Simulation summary

Task: estimate the r2SCAN result for interstitial Fe in bixbyite In2O3 in Ia-3 (charge +3, 5 unpaired electrons).
Answer: smallest eigenvalue of the on-site force-constant matrix of Fe 12.9 eV/Å², Fe self-force constant in the principal direction of intermediate stiffness 12.9 eV/Å² and on-site force constant of Fe along the stiffest direction 14.4 eV/Å²